DFT results

Task: estimate the GGA-PBEsol result for MgLa2O4 (magnesium lanthanum oxide) in I4/mmm, tetragonal.
Answer: hole effective mass m_h* harmonically averaged over directions 1.731 m0